First-principles data

A substitutional Sn impurity at the Zn site in zinc-blende ZnS (F-43m, #216) (net spin 0 μB at charge +2 and 1 μB at charge +1) was studied in DD-r2SCAN, where its configuration-coordinate difference ΔQ between the q = +2 and q = +1 equilibrium geometries equals 2.28 amu^½ Å and its max. atomic displacement, +2/+1 equals 0.15 angstrom.